With DD-PBE0 on HSE06 geometries, we obtain for interstitial nitrogen adjacent to interstitial nitrogen in wurtzite gallium(III) nitride (space group #186) (charge +1, spin 1/2, about C1 symmetry, nucleus: Ga with 4 N at 1.93 to 1.94 Å, 2.72 Å from the atom with the most spin) a ⁶⁹Ga quadrupole coupling constant of 15.9 MHz and a spin density integrated over the atom's Voronoi cell of 0.007 electrons. With DD-PBE0 on HSE06 geometries, we obtain for a vacant gallium site in monoclinic gallia (charge -1, spin 1, on the Ga site with 4 O at a mean 1.84 Å, about C2h symmetry, nucleus: Ga with 4 O at 1.82 to 1.88 Å, 3.24 Å from the atom with the most spin, mean of 4 alike) a ⁶⁹Ga quadrupole coupling constant of 15.5 MHz and a spin density integrated over the atom's Voronoi cell of -0.001 electrons. With PBEsol on HSE06 geometries, we obtain for a magnesium atom occupying a zinc lattice site adjacent to a vacant zinc site in indium gallium zinc oxide (space group #10) (Ga and Zn ordered in rows, charge -1, spin 1/2, about C1 symmetry, nucleus: Ga with 4 O at 1.82 to 1.89 Å, 2.39 Å from the atom with the most spin) (remark: this charge is never the stable one) a ⁶⁹Ga quadrupole coupling constant of -17.7 MHz and a spin density integrated over the atom's Voronoi cell of -0.003 electrons.